First-principles data

Crystal	Space group	System	Theory	Remark	Result
gaseous SbCl5	-	name: antimony pentachloride	binary-encounter-Bethe (BEB) theory on G0W0 levels//ωB97X-D3(BJ)	not checked against measurements	electron energy at the peak of the ionization cross section 68 eV
otherwise clean Si(001)-2×1	-	reaction Si2H5* → SiH2* + SiH3* (decomposition of an adsorbed fragment; the group's SiH3 moves to a surface Si atom that is three or more bonds from its site, and its Si atom bonds to a surface Si atom that is two bonds from its site) at the two atoms of one dimer (Si-Si2H5 and Si-H), 2.36 nm² cell	transition-state theory on RPBE//r²SCAN+rVV10	r2SCAN+rVV10 missed its lab check on barriers; a state with two lone dangling bonds may have a lower, spin-polarized form; other bonds change too; the reference surface relaxed to a lower form	log10 of the rate constant of crossing the barrier in s⁻¹ (400 °C) 1.4; log10 of the rate constant of crossing the barrier in s⁻¹ (600 °C) 3.9; log10 of the rate constant of crossing the barrier in s⁻¹ (800 °C) 5.5; log10 of the rate constant of crossing the barrier in s⁻¹ (1000 °C) 6.7
amorphous oxide of In and Zn in the atomic ratio 1:2	-	O atom (bonded to 1 In and 3 Zn; 1.68 Å from the defect) at an O vacancy holding two H (charge +2; as one H on metal and a hydroxyl; the missing O was bonded to 1 In and 3 Zn; nearest metals Zn at 1.9 Å, Zn at 2.0 Å, In at 2.2 Å, Zn at 2.2 Å and Zn at 2.8 Å)	r2SCAN meta-GGA	not checked against measurements; a learned potential made the glass; without the cell's charged background, about 0.2 eV higher per unit of positive charge; with the core hole its sign may differ	initial-state O 1s binding-energy shift (relative to its element's mean in the defect-free film) 0.04 eV; initial-state O 1s binding-energy shift (relative to the same atom without the defect) 0.00 eV
aminated m-HfO2(001) with 3.8 bridging NH2/nm² and 3.8 bridging OH/nm²	-	surface Hf atom (bonded to 5 O and N, and to Cl of the adsorbate; 1.2 Å below the adsorbate-free surface's top heavy atom) beside reacted Cl2 (split into Cl (on Hf) and Cl (on N)), at a coverage of 0.95/nm²	PBEsol ΔSCF on r²SCAN+rVV10 geometries	its lab check passed, but had no case like this; the surface is metastable, as it has a lower form; its calibration, in a metal, may not carry over; other products may be lower; less sure for a transition metal in a compound	core-level Hf 4f7/2 binding energy (from the vacuum level of the adsorbate-free surface, calibrated to one measured line) 20.54 eV
F-43m InAs with [Pb_In] = 1.1×10²¹ cm⁻³ (6.25% of In sites)	-	non-SOC calculation, ordered array of charge-neutral dopants, undoped r2SCAN+rVV10 cell parameters	r2SCAN meta-GGA	not checked against measurements; the doped cell's gap is inverted; its carriers are neither clearly free nor bound	theoretical change in the band gap on doping (between the host-like band edges) -0.202 eV
alpha-Al2O3	R-3c, rhombohedral	Y(Al)–O(i) complex, charge state -1, total spin 1/2, approximate point group C1	HSE06 hybrid DFT	this charge is never the stable one	net spin on all the Al atoms -0.02 electrons; net spin on all the O atoms 1.01 electrons; net spin on all the Y atoms 0.01 electrons
dimerized Si0.5Ge0.5(100)-(2×1) with all dimer atoms singly capped by chlorine	-	etch step (*Si)GeCl3 + H(g) → *Si• + GeHCl3(g) (H• breaking the last Ge-Si back bond, from the Ge side; once the site has reacted with 2 Cl2), at a site with one Ge that starts bonded to Cl at 2.18, Cl at 2.18, Cl at 2.20, Cl at 2.77 and Si at 2.53 Å, whose 2.53 Å bond breaks, 1.22 nm² cell	r²SCAN+rVV10	not checked against measurements; includes the strain of a crowded layer; one random arrangement of the alloy	adsorption energy before reaction (negative if bound) -0.04 eV; reaction energy (from the separated reactants to the separated products, at the best site found) -3.26 eV
adsorbate-free In2O3(111) in the bixbyite structure	-	surface O atom (bonded to H and 3 In; 0.1 Å above the adsorbate-free surface's top heavy atom) beside reacted HBr (split into Br (on In) and H (on O)), at a coverage of 0.56/nm²	r²SCAN+rVV10	other products may be lower	bond length O-H 0.96 Å; shortest bond length O-In 2.28 Å; longest bond length O-In 2.33 Å
the reaction Ru(CH2CHCH2)2(cod)* → Ru(CH2CHCH2)(CH2CHCH)(cod)* + H* on Ru(0001) precovered with 7.5 O per nm²	-	1.59 nm² cell, cod: 1,5-cyclooctadiene	r²SCAN+rVV10//rev-vdW-DF2	the same calculation in rev-vdW-DF2 missed its lab check on clean surfaces' barriers	activation barrier from the adsorbed reactant 0.76 eV; energy of the transition state less that on the clean surface, both relative to the gas 0.52 eV
aqueous equilibrium [Ag(C2H3O2)(H2O)2] + C2H3O2⁻ ⇌ [Ag(C2H3O2)2]⁻ + 2 H2O	-	ligand, in any protonation state: acetate	r²SCAN-D4/SMD//B3LYP-D4 with no outer waters	the same calculation in ωB97M-V/SMD missed its lab check; the method's mean absolute error on like measurements is 10.1 log units	log10 of the binding constant at 25 °C 6.5
cubic RhAl	Pm-3m, cubic	vacancy-assisted platinum migration, on the Rh sublattice, in a pair with one Rh vacancy	PBEsol on r²SCAN geometries	not checked against measurements	solute-vacancy binding energy (positive if they attract) 0.29 eV
TiSi	Pnma	Al migration by the vacancy mechanism, on Si's site, paired with a vacancy of Si, axes b < c < a	r2SCAN meta-GGA	-	Bader charge of Al (in the lowest state) 0.28 e; magnetic moment of Al (in the lowest state) 0 μB; relaxation volume (in the lowest state) 0.5 Å³; shortest Al-Si distance (in the lowest state) 2.42 Å; shortest Al-Ti distance (in the lowest state) 2.62 Å